crystal  space group  case  theory  result
RhCuAl4  R-3m, rhombohedral  -  PET-MAD-S 1.6 (machine-learned potential)  lowest zone-centre optic mode frequency (negative when imaginary) 111.5 cm^-1
K2BiOF5  I4mm, tetragonal  -  GGA-PBEsol  formation energy from the elements -2.13 eV atom⁻¹
Mg2ZnO3  Cmc2_1, orthorhombic  -  PET-OMAD-S (machine-learned potential)  mean κ_lat (T = 300 K) 23.58 W/m·K; direction-averaged lattice contribution to the thermal conductivity at 300 K with every element isotopically pure 24.99 W/m·K
KSrAs  F-43m  -  r²SCAN  formation energy from the elements -0.93 eV atom⁻¹
Pb3SnTe4  P4/mmm  -  vdW-DF  mean atomic volume 37.7 Å^3/atom
K3AgCl4  Cmmm, orthorhombic  fixed K3NaCl4 cell  HSE  computed lowest direct band-gap energy E_dir 4.635 eV
Ta3Pd  Pm-3n  -  r²SCAN  electronic DOS in a window of about ±0.2 eV centered on the Fermi energy 1.006 states/eV per atom
BSe  P-3m1  -  rev-vdW-DF2  energy difference ΔE with respect to the R-3m phase 3.01 meV/atom
Rb2ThPbSeS3  Pm, monoclinic  -  GGA-PBEsol  incompressibility 38 GPa
NbIr2  I4/mmm, tetragonal  -  HSE  electronic DOS in a window of about ±0.2 eV centered on the Fermi energy 1.090 states/eV per atom; ⟨vF⟩ 3.708 10⁵ m/s
Be2ZnCdS4  Pm, monoclinic  -  r²SCAN  CBM effective mass 0.35 mₑ
GeSSe  I2_12_12_1, orthorhombic  -  r²SCAN  lowest zone-centre optic mode frequency (negative when imaginary) 58.04 cm^-1; mean κ_lat (T = 300 K) 4.497 W/m·K; direction-averaged lattice contribution to the thermal conductivity at 300 K with every element isotopically pure 4.647 W/m·K